1. perovskite polymorph of CaZrO3, (111) film at -2% biaxial strain, space group P21/c, pseudocubic axes a ≤ b ≤ c, single domain at 0 K and fixed strain: LDA (remark: not checked against measurements) mean static permittivity 32.8, static permittivity normal to the film 37.1, static permittivity along a 43.6, static permittivity along b 27.5, static permittivity along c 27.5
2. Ge-doped polar orthorhombic ZrO2 (Pca2₁) with Ge on 6.25% of cation sites, stress-free, one quasi-random Zr30Ge2O64 cell: r2SCAN+rVV10 mean static permittivity (at fixed strain) 27.0, static permittivity along the long axis a (at fixed strain) 20.5, static permittivity along b (at fixed strain) 29.5, static permittivity along the polar axis c (at fixed strain) 30.9
3. anatase TiO2 with 1 Y for Ti and 1 interstitial Li in 8 formula units, lowest arrangement found, stress-free, space group P1, the ideal anatase cell's axes a ≤ b, single domain at 0 K and fixed strain: r2SCAN+rVV10 with PBEsol's Born charges and ε∞ (remark: this method missed its lab check; functionals give different space groups; the cell is polar, so this may be a frozen ferroelectric's response) mean static permittivity 45.2, static permittivity along a 37.3, static permittivity along b 76.5, static permittivity along c 21.9
4. Ce-doped polar orthorhombic Hf0.5Zr0.5O2 (Pca2₁) with Ce on 6.25% of cation sites, (001) film at -2% biaxial strain, one quasi-random Hf15Zr15Ce2O64 cell: PBEsol (remark: not checked against measurements) mean static permittivity (at fixed strain) 23.9, static permittivity normal to the film (at fixed strain) 25.7, mean optical permittivity 5.50, static permittivity along the long axis a (at fixed strain) 20.9, static permittivity along b (at fixed strain) 25.2, static permittivity along the polar axis c (at fixed strain) 25.7
5. charge-compensated Al-doped tetragonal HfO2 (P42/nmc) with Al on 6.25% of cation sites and vacancies on 1.56% of O sites, clamped to the polar phase's (001) plane at -3% biaxial strain, in its own lowest orientation, one quasi-random Hf30Al2O63 cell: r2SCAN+rVV10 (remark: this method missed its lab check; the tetragonal cell is distorted, and is tetragonal only on average) mean static permittivity (at fixed strain) 25.7, static permittivity normal to the film (at fixed strain, with its fourfold axis along the film's normal) 19.9, lowest principal static permittivity (at fixed strain) 19.2, middle principal static permittivity (at fixed strain) 28.2, highest principal static permittivity (at fixed strain) 29.7
6. Al,Y-codoped m-Hf0.5Zr0.5O2 (P21/c), 3.12% Al and 3.12% Y per cation site, compensating V_O on 1.56% of O sites, stress-free, one quasi-random Hf15Zr15AlYO63 cell: r2SCAN mean static permittivity (at fixed strain) 18.8, lowest principal static permittivity (at fixed strain) 16.0, middle principal static permittivity (at fixed strain) 19.8, highest principal static permittivity (at fixed strain) 20.6
7. rutile TiO2 with 6 Sn for Ti in 8 formula units, one quasi-random cell, stress-free, space group Cm, the ideal rutile cell's axes a ≤ b, single domain at 0 K and fixed strain: r2SCAN+rVV10 with PBEsol's Born charges and ε∞ (remark: this method missed its lab check; functionals disagree over twofold along one direction; functionals disagree on whether it's polar; the cell is polar, so this may be a frozen ferroelectric's response; undoped rutile TiO2 comes out much too soft) mean static permittivity 52.4, static permittivity along a 70.0, static permittivity along b 70.0, static permittivity along c 17.1
8. rutile TiO2/SiO2 (001) superlattice, 1 and 3 cation planes in turn, stress-free, space group Cmmm, the ideal rutile cell's axes a ≤ b, single domain at 0 K and fixed strain: r2SCAN+rVV10 with PBEsol's Born charges and ε∞ (remark: this method missed its lab check; undoped rutile TiO2 comes out much too soft) mean static permittivity 21.7, static permittivity normal to the layers 16.1, static permittivity along a 24.5, static permittivity along b 24.5, static permittivity along c 16.1
9. rutile TiO2 with 2 Bi for Ti and 1 O vacancy in 12 formula units, lowest arrangement found, stress-free, space group P1, the ideal rutile cell's axes a ≤ b, single domain at 0 K and fixed strain: LDA (remark: the same calculation in r2SCAN+rVV10 missed its lab check; the rutile cell is partly reconstructed; the rutile cell can't hold a distortion that may lower it; functionals disagree on whether it's polar; the cell is polar, so this may be a frozen ferroelectric's response; undoped rutile TiO2 comes out much too soft) mean static permittivity 50.2, static permittivity along a 50.1, static permittivity along b 52.9, static permittivity along c 47.7
10. La,Gd-codoped m-HfO2 (P21/c), 6.25% La and 6.25% Gd per cation site, compensating V_O on 3.12% of O sites, stress-free, one quasi-random Hf28La2Gd2O62 cell: LDA mean static permittivity (at fixed strain) 18.5, lowest principal static permittivity (at fixed strain) 15.8, middle principal static permittivity (at fixed strain) 19.4, highest principal static permittivity (at fixed strain) 20.4
11. perovskite polymorph of CaTiO3, (001) film clamped to the lattice of LaNiO3, space group P21/m, pseudocubic axes a ≤ b, single domain at 0 K and fixed strain: r2SCAN+rVV10 with PBEsol's Born charges and ε∞ (remark: this method missed its lab check; a very soft mode makes the permittivity uncertain normal to the film; functionals disagree over twofold along one direction; r2SCAN+rVV10 overestimates undoped CaTiO3's permittivity) mean static permittivity 420, static permittivity normal to the film 570, static permittivity along a 330, static permittivity along b 358, static permittivity along c 570
12. polar orthorhombic (Pca21) HfO2 with Pr on 6.25% of the cation sites and compensating vacancies on 1.56% of the O sites, stress-free, one quasi-random Hf30Pr2O63 cell: r2SCAN mean static permittivity (at fixed strain) 22.5, static permittivity along the long axis a (at fixed strain) 19.9, static permittivity along b (at fixed strain) 23.9, static permittivity along the polar axis c (at fixed strain) 23.6
13. charge-compensated Sc-doped tetragonal Hf0.5Zr0.5O2 (P42/nmc) with Sc on 12.5% of cation sites and vacancies on 3.12% of O sites, clamped to the polar phase's (001) plane at -2% biaxial strain, in its own lowest orientation, one quasi-random Hf14Zr14Sc4O62 cell: PBEsol (remark: the same calculation in r2SCAN+rVV10 missed its lab check) mean static permittivity (at fixed strain) 42.0, static permittivity normal to the film (at fixed strain, with its fourfold axis along the film's normal) 21.1, lowest principal static permittivity (at fixed strain) 21.1, middle principal static permittivity (at fixed strain) 43.4, highest principal static permittivity (at fixed strain) 61.6
14. charge-compensated Ba-doped tetragonal Hf0.5Zr0.5O2 (P42/nmc) with Ba on 3.12% of cation sites and vacancies on 1.56% of O sites, clamped to the polar phase's (001) plane at -2% biaxial strain, in its own lowest orientation, one quasi-random Zr16Hf15BaO63 cell: PBEsol (remark: the same calculation in r2SCAN+rVV10 missed its lab check; the tetragonal cell is distorted, and is tetragonal only on average) mean static permittivity (at fixed strain) 32.5, static permittivity normal to the film (at fixed strain, with its fourfold axis along the film's normal) 26.8, lowest principal static permittivity (at fixed strain) 26.5, middle principal static permittivity (at fixed strain) 31.7, highest principal static permittivity (at fixed strain) 39.3
15. charge-compensated Fe-doped tetragonal Hf0.5Zr0.5O2 (P42/nmc) with Fe on 6.25% of cation sites and vacancies on 1.56% of O sites, stress-free, one quasi-random Hf15Zr15Fe2O63 cell: r2SCAN (remark: the same calculation in r2SCAN+rVV10 missed its lab check; the cell is held, and may deform if free; linear only in small fields; functionals disagree widely) mean static permittivity (at fixed strain) 63.0, lowest principal static permittivity (at fixed strain) 19.9, middle principal static permittivity (at fixed strain) 57.2, highest principal static permittivity (at fixed strain) 112.0
16. Al,Sc-codoped m-ZrO2 (P21/c), 3.12% Al and 3.12% Sc per cation site, compensating V_O on 1.56% of O sites, stress-free, one quasi-random Zr30AlScO63 cell: r2SCAN mean static permittivity (at fixed strain) 19.9, lowest principal static permittivity (at fixed strain) 16.9, middle principal static permittivity (at fixed strain) 20.9, highest principal static permittivity (at fixed strain) 21.9
17. polar orthorhombic (Pca21) ZrO2 with Lu on 18.8% of the cation sites and compensating vacancies on 4.69% of the O sites, stress-free, one quasi-random Zr26Lu6O61 cell: PBEsol (remark: the polar phase is strongly distorted) mean static permittivity (at fixed strain) 29.6, static permittivity along the long axis a (at fixed strain) 24.8, static permittivity along b (at fixed strain) 27.4, static permittivity along the polar axis c (at fixed strain) 36.7
18. tetragonal (P42/nmc) ZrO2, clamped to the polar phase's (101) plane at +3% biaxial strain, in its own lowest orientation: LDA (remark: the same calculation in r2SCAN+rVV10 missed its lab check; the tetragonal cell is distorted, and is tetragonal only on average) mean static permittivity (at fixed strain) 30.4, static permittivity normal to the film (at fixed strain, with its fourfold axis at about 45° to the film's normal) 25.7, lowest principal static permittivity (at fixed strain) 20.7, middle principal static permittivity (at fixed strain) 33.1, highest principal static permittivity (at fixed strain) 37.6
19. polar orthorhombic (Pca21) ZrO2 with Ce on 6.25% of the cation sites, with the dopants filling adjacent cation planes in turn, normal to the polar phase's c axis, stress-free, Zr30Ce2O64 cell: PBEsol mean static permittivity (at fixed strain) 28.0, static permittivity along the long axis a (at fixed strain) 23.7, static permittivity along b (at fixed strain) 30.0, static permittivity along the polar axis c (at fixed strain) 30.4
20. perovskite CaTiO3 with 6 La for Ca and 6 Al for Ti in 8 formula units, one quasi-random cell, stress-free, space group Amm2, pseudocubic axes a ≤ b ≤ c, single domain at 0 K and fixed strain: r2SCAN+rVV10 with PBEsol's Born charges and ε∞ (remark: this method missed its lab check; r2SCAN+rVV10 overestimates undoped CaTiO3's permittivity) mean static permittivity 32.1, static permittivity along a 36.9, static permittivity along b 29.7, static permittivity along c 29.7
21. ZrO2:Ba,Ta (3.12 and 6.25 cat%, respectively) in the monoclinic P21/c phase, stress-free, one quasi-random Zr29Ta2BaO64 cell: PBEsol mean static permittivity (at fixed strain) 21.9, lowest principal static permittivity (at fixed strain) 17.6, middle principal static permittivity (at fixed strain) 23.2, highest principal static permittivity (at fixed strain) 25.1
22. polar orthorhombic (Pca21) HfO2 with Ce on 6.25% of the cation sites, (001) film at -2% biaxial strain, one quasi-random Hf30Ce2O64 cell: LDA (remark: not checked against measurements) mean static permittivity (at fixed strain) 21.1, static permittivity normal to the film (at fixed strain) 22.0, mean optical permittivity 5.35, static permittivity along the long axis a (at fixed strain) 18.7, static permittivity along b (at fixed strain) 22.6, static permittivity along the polar axis c (at fixed strain) 22.0
23. B1 MgO with 1 substitutional Be on the Mg sublattice per 16-formula-unit supercell, (111) film clamped to the lattice of TiN, space group Cm, pseudocubic axes a ≤ b ≤ c, single domain at 0 K and fixed strain: LDA (remark: the same calculation in r2SCAN+rVV10 missed its lab check; r2SCAN+rVV10 misses the rise in permittivity seen in real (Be,Mg)O films) mean static permittivity 10.1, static permittivity normal to the film 9.91, static permittivity along a 10.0, static permittivity along b 10.1, static permittivity along c 10.1
24. Hf0.5Zr0.5O2 in the monoclinic P21/c phase, clamped to the polar phase's (111) plane at -2% biaxial strain, in its own lowest orientation, one quasi-random Hf16Zr16O64 cell: r2SCAN+rVV10 (remark: not checked against measurements; the monoclinic phase is strongly distorted) mean static permittivity (at fixed strain) 21.2, static permittivity normal to the film (at fixed strain, with its long axis at about 55° to the film's normal, its twofold axis at about 55° to the film's normal and the normal within its acute angle) 20.2, mean optical permittivity 4.72, lowest principal static permittivity (at fixed strain) 15.6, middle principal static permittivity (at fixed strain) 20.8, highest principal static permittivity (at fixed strain) 27.1